Simulation summary

rhombohedral AlN [R3m, #160] by PBEsol → polycrystalline longitudinal elastic wave velocity v_l 10.55 km/s, shear sound speed (polycrystalline) 6.072 km/s, Debye temperature from elastic wave velocities 917.0 K [measured: AlN (P63mc): longitudinal speed of sound 10.4 km/s, transverse speed of sound 6.27 km/s (ceramic, density 3.23 g/cm3); AlN (wurtzite, P63mc): Debye temperature 962 K (for T < 300 K)]
orthorhombic Mg2GeO4 [Fddd, #70] by PBEsol → polycrystalline longitudinal elastic wave velocity v_l 6.924 km/s, shear sound speed (polycrystalline) 3.687 km/s, Debye temperature from elastic wave velocities 549.6 K [measured: Mg2GeO4 (olivine structure, Pnma): longitudinal speed of sound 7.4 km/s (polycrystal, bulk density 4.028 g/cm3), transverse speed of sound 4.22 km/s (polycrystal, bulk density 3.97 g/cm3)]
monoclinic La6Sb3SeS2 [C2/m, #12] by PBEsol → polycrystalline longitudinal elastic wave velocity v_l 4.301 km/s, shear sound speed (polycrystalline) 2.402 km/s, Debye temperature from elastic wave velocities 256.8 K
cubic TiNiZnIn [F-43m, #216] by MACE-MPA-0 (machine-learned potential) → polycrystalline longitudinal elastic wave velocity v_l 4.787 km/s, shear sound speed (polycrystalline) 2.374 km/s, Debye temperature from elastic wave velocities 320.0 K
Mg2SbAs3 [C2] by HSE12s → polycrystalline longitudinal elastic wave velocity v_l 3.900 km/s, shear sound speed (polycrystalline) 2.145 km/s, Debye temperature from elastic wave velocities 241.2 K
CsK2In2I5 [C2/m] by r²SCAN → polycrystalline longitudinal elastic wave velocity v_l 2.272 km/s, shear sound speed (polycrystalline) 1.195 km/s, Debye temperature from elastic wave velocities 110.6 K
cubic Ti3MgC [Pm-3m, #221] by PET-OMAD-S (machine-learned potential) → polycrystalline longitudinal elastic wave velocity v_l 7.891 km/s, shear sound speed (polycrystalline) 4.572 km/s, Debye temperature from elastic wave velocities 613.6 K
cubic ScNi4Zn [F-43m, #216] by SevenNet-0 (machine-learned potential) → polycrystalline longitudinal elastic wave velocity v_l 5.511 km/s, shear sound speed (polycrystalline) 2.502 km/s, Debye temperature from elastic wave velocities 357.8 K
rhombohedral ScPdCuNi3 [R3m, #160] by PBEsol → polycrystalline longitudinal elastic wave velocity v_l 5.795 km/s, shear sound speed (polycrystalline) 3.087 km/s, Debye temperature from elastic wave velocities 441.3 K
monoclinic Ru2Ti2CN [Pm, #6] by PBEsol (remark: doubtful: it relaxed to a cell whose proportions differ from the given one's by over 8%) → polycrystalline longitudinal elastic wave velocity v_l 7.157 km/s, shear sound speed (polycrystalline) 3.684 km/s, Debye temperature from elastic wave velocities 544.3 K
cubic Cs6OTe2 [Fm-3m, #225] by SevenNet-l3i5 (machine-learned potential) → polycrystalline longitudinal elastic wave velocity v_l 2.212 km/s, shear sound speed (polycrystalline) 1.185 km/s, Debye temperature from elastic wave velocities 112.0 K
tetragonal PdPt3Ag2Ga2 [I4mm, #107] by PBEsol → polycrystalline longitudinal elastic wave velocity v_l 4.239 km/s, shear sound speed (polycrystalline) 2.009 km/s, Debye temperature from elastic wave velocities 272.8 K